beta-silicon carbide, Sc atom occupying a Si lattice site, charge state -1, free-carrier scattering neglected, defect concentration 1 × 10²⁰ cm⁻³ | PBEsol (partly with r²SCAN force constants) + T-matrix and Boltzmann transport (remark: the same calculation in r2SCAN missed its lab check on dopants that give free carriers; the defect's scattering is probably a little low; from a small supercell, whose images affect the defect strongly) | mode-averaged phonon-defect scattering rate at 2 THz with only the interatomic force constants (IFCs) perturbed: 0.23 ns⁻¹ | mode-averaged phonon-defect scattering rate at 3 THz with only the interatomic force constants (IFCs) perturbed: 1.3 ns⁻¹ | mode-averaged phonon-defect scattering rate at 4 THz with only the interatomic force constants (IFCs) perturbed: 5.5 ns⁻¹ | mode-averaged phonon-defect scattering rate at 6 THz with only the interatomic force constants (IFCs) perturbed: 98 ns⁻¹ | mode-averaged phonon-defect scattering rate at 8 THz with only the interatomic force constants (IFCs) perturbed: 120 ns⁻¹ | mode-averaged phonon-defect scattering rate at 12 THz with only the interatomic force constants (IFCs) perturbed: 32 ns⁻¹
diamond (carbon), substitutional N, charge state +1, free-carrier scattering neglected, defect concentration 1 × 10²⁰ cm⁻³ | HSE06 (partly with r²SCAN force constants) + T-matrix and Boltzmann transport (remark: the same calculation in r2SCAN missed its lab check on dopants that give free carriers) | mode-averaged phonon-defect scattering rate at 4 THz with only the interatomic force constants (IFCs) perturbed: 0.0034 ns⁻¹ | mode-averaged phonon-defect scattering rate at 6 THz with only the interatomic force constants (IFCs) perturbed: 0.019 ns⁻¹ | mode-averaged phonon-defect scattering rate at 8 THz with only the interatomic force constants (IFCs) perturbed: 0.064 ns⁻¹ | mode-averaged phonon-defect scattering rate at 12 THz with only the interatomic force constants (IFCs) perturbed: 0.37 ns⁻¹ | mode-averaged phonon-defect scattering rate at 16 THz with only the interatomic force constants (IFCs) perturbed: 1.8 ns⁻¹ | mode-averaged phonon-defect scattering rate at 24 THz with only the interatomic force constants (IFCs) perturbed: 8.7 ns⁻¹